Calculated properties

According to GGA-PBEsol, Li2CrBr4 (C2/m) (ε_biax = +1.6% in the (010) plane, all other strains zero) has an orientationally averaged effective hole mass (harmonic average) of 3.699 m₀, a maximum spin magnetic moment on a single atom of 3.394 μB, an E_strained − E_unstrained of 1.323 meV atom⁻¹ and a direction-averaged in-plane stress σ_ip (positive for tension) of 0.679 GPa.

According to MACE-MPA-0+D3(BJ) (machine-learned potential), InGa6As7 (R3) has a V/N of 23.6 A^3/atom.

At the GGA-PBEsol level, NbWCN (Pm) shows a DOS within ~0.2 eV of E_F of 0.300 states/eV per atom.

At the HSE06+D3 level, CBrN (Pmmn) (-1.6% biaxial strain in the (010) plane) shows a calculated minimum direct band gap of 6.510 eV, an E_strained − E_unstrained of 1.665 meV atom⁻¹ and a direction-averaged in-plane stress σ_ip (positive for tension) of -0.612 GPa.

According to GGA-PBEsol, MoCu3 (Pmmn) has a reflectance at 589 nm of 56.82 %, a refractive index n (λ = 589 nm) of 3.203, a k (589 nm) of 3.465, a refractive index n (λ = 193 nm) of 1.530 and a k (193 nm) of 1.847.

According to HSE06 hybrid DFT, LaCoGe (P4/nmm) (biaxial ε_∥ = -0.75%, (001) plane) has a calculated bandgap of 0.00 eV.

At the r2SCAN meta-GGA level, VZnGa (P63/mmc) shows a volumetric mass density of 7.214 g/cc, a mean distance to the closest neighbouring atom of 2.549 Å, a unit cell dimension a of 4.234 Å, a lattice parameter c of 5.516 Å and an average nearest-neighbor distance at the 14-coordinate V site of 2.800 Å.

According to GGA-PBEsol, ZrNbO4 (Pmmm) has a DOS within ~0.4 eV of E_F of 0.443 states/eV per atom.

According to r2SCAN meta-GGA, NaScBi2O6 (R3) has a V/N of 14.1 A^3/atom.

According to N12, FePdCu2 (I-4m2) (spins up-up-down) has a DOS within ~0.4 eV of E_F of 0.894 states/eV per atom, a spin polarisation in the vicinity of the Fermi level of -22.43 %, a maximum spin magnetic moment on a single atom of 2.770 μB and an energy referenced to the calculation started from parallel spins of 56.45 meV per Fe atom.

According to r2SCAN meta-GGA, B4NPAs2 (P-4m2) has a ΔE_f of -0.07 eV atom⁻¹.

At the HSE06 hybrid DFT level, Nb5C4N (R-3m) (at 5 GPa) shows a DOS within ~0.2 eV of E_F of 0.348 states/eV per atom.

According to rVV10, C4H9NO4Se (Pc) (biaxial ε_∥ = +1.6%, (001) plane) has an orientationally averaged effective hole mass (harmonic average) of 2.417 m₀, an E_strained − E_unstrained of 0.349 meV atom⁻¹ and a direction-averaged in-plane stress σ_ip (positive for tension) of 0.379 GPa.

According to r2SCAN meta-GGA, SnGe2C4Si (Aem2) has a V/N of 12.4 A^3/atom.

According to rev-vdW-DF2, SnV2S6 (C2/m) (antiferromagnetic order between adjacent (010) planes) (remark: doubtful: the average over energy may be far from the value at the Fermi level itself, and can even change the other way) has a DOS within ~0.4 eV of E_F of 0.545 states/eV per atom.

According to HSE06 hybrid DFT, Pb3Zn3S2Se4 (P3m1) (cell parameters taken from Hg3Zn3S2Se4) has a calculated minimum direct band gap of 1.682 eV.